Simulation summary

AgIrCu in P4/nmm was studied in r2SCAN, where its crystal density equals 14.11 g/cm3, its average nearest-neighbour interatomic distance equals 2.605 Å, its a-axis length equals 2.704 Å, its c-axis lattice parameter equals 11.71 Å and its average nearest-neighbor distance at the 12-coordinate Ag site equals 2.844 Å.
Within r2SCAN, trigonal Al8YLa3 in P3m1 is found to have a crystal density of 4.546 g/cm3, an average nearest-neighbour interatomic distance of 2.973 Å, an a-axis length of 5.677 Å, a c-axis lattice parameter of 9.440 Å and an average nearest-neighbor distance at the 16-coordinate La site of 3.389 Å.
Within r2SCAN, hexagonal Ru3Nb in P6_3/mmc is found to have a crystal density of 11.32 g/cm3, an average nearest-neighbour interatomic distance of 2.701 Å, an a-axis length of 5.551 Å, a c-axis lattice parameter of 4.353 Å and an average nearest-neighbor distance at the 12-coordinate Nb site of 2.741 Å.
Within r2SCAN, monoclinic Cu3SbTe4 in C2/m is found to have a crystal density of 7.135 g/cm3, an average nearest-neighbour interatomic distance of 2.699 Å, an a-axis length of 11.19 Å, a unit-cell parameter b of 8.106 Å, a c-axis lattice parameter of 4.224 Å and a β (conventional cell) of 91.63 °.
tetragonal Ir2LaBaGe2 in P4mm was studied in r2SCAN, where its crystal density equals 9.214 g/cm3, its average nearest-neighbour interatomic distance equals 2.739 Å, its a-axis length equals 4.226 Å, its c-axis lattice parameter equals 8.134 Å and its average nearest-neighbor distance at the 4-coordinate Ir site equals 2.519 Å.
Within r2SCAN, monoclinic GaSb2BP4 in Pm is found to have a crystal density of 4.153 g/cm3, an average nearest-neighbour interatomic distance of 2.214 Å, an a-axis length of 5.106 Å, a unit-cell parameter b of 3.637 Å, a c-axis lattice parameter of 9.740 Å and a β (conventional cell) of 98.06 °.
Within r2SCAN, orthorhombic Ti2Zr2SiGe in Imma is found to have a crystal density of 5.866 g/cm3, an average nearest-neighbour interatomic distance of 2.720 Å, an a-axis length of 5.397 Å, a unit-cell parameter b of 5.397 Å, a c-axis lattice parameter of 14.73 Å and a mean interatomic distance between silicon and its 9 nearest neighbouring atoms of 2.750 Å.
Within r2SCAN, orthorhombic SnMg4Se5 in Immm is found to have a crystal density of 4.593 g/cm3, an average nearest-neighbour interatomic distance of 2.744 Å, an a-axis length of 3.926 Å, a unit-cell parameter b of 5.674 Å, a c-axis lattice parameter of 19.83 Å and an average nearest-neighbor distance at the 6-coordinate Se site of 2.808 Å.
Fr3Cs3H2Cl4 in C2/m was studied in r2SCAN, where its crystal density equals 4.093 g/cm3, its average nearest-neighbour interatomic distance equals 3.403 Å, its a-axis length equals 25.43 Å, its unit-cell parameter b equals 4.863 Å, its c-axis lattice parameter equals 8.424 Å and its β (conventional cell) equals 109.3 °.
Within r2SCAN, rhombohedral Sn2CuSb in R3m is found to have a crystal density of 7.211 g/cm3, an average nearest-neighbour interatomic distance of 2.753 Å, an a-axis length of 4.241 Å, a c-axis lattice parameter of 18.74 Å and an average nearest-neighbor distance at the 6-coordinate Cu site of 2.716 Å.
Within r2SCAN, monoclinic Al2GaInN3As in Pm is found to have a crystal density of 5.160 g/cm3, an average nearest-neighbour interatomic distance of 2.040 Å, an a-axis length of 5.639 Å, a unit-cell parameter b of 3.341 Å, a c-axis lattice parameter of 6.077 Å and a β (conventional cell) of 92.41 °.
hexagonal ZrHf5O6 in P-6 was studied in r2SCAN, where its crystal density equals 11.93 g/cm3, its average nearest-neighbour interatomic distance equals 2.161 Å, its a-axis length equals 5.225 Å, its c-axis lattice parameter equals 6.356 Å, its mean interatomic distance between zirconium and its 3 nearest neighbouring atoms equals 2.264 Å and its mean interatomic distance between hafnium and its 3 nearest neighbouring atoms equals 2.191 Å.